- P42/nmc-phase Hf₀.₅Zr₀.₅O₂ whose cation sites are 18.8% In and whose O sites are 4.69% vacant, the vacancies compensating the dopant, zero stress, one Hf₁₃Zr₁₃In₆O₆₁ special quasirandom structure (SQS): LDA (remark: not checked against measurements; the tetragonal cell is distorted, and is tetragonal only on average; nearer to cubic than to tetragonal) calculated bandgap energy (counting any defect levels) 3.11 eV
- hydroxylated m-ZrO₂(-111), bridging OH coverage 4.5 nm⁻², reaction O-H* + Hf(NMe2)4 → O-Hf(NMe2)3* + HNMe2 (Hf(NMe2)4 = tetrakis(dimethylamido)hafnium) at a full inhibitor layer of butylphosphonic acid (bound by BuPO3H2 + OH* → PC4H10O3* + H2O; 4.5 per nm²), less one molecule per cell,, surface cell area 1.33 nm²: optB88-vdW//r2SCAN+rVV10 (remark: not checked against measurements; a higher saddle may lie on the way; an unconfirmed saddle; the reference layer relaxed to a lower form) saddle-point energy relative to the isolated reactants 0.52 eV, surface reaction barrier starting from the adsorbed state 1.67 eV, ΔE_TS, inhibited minus uninhibited surface, each at its best site 2.73 eV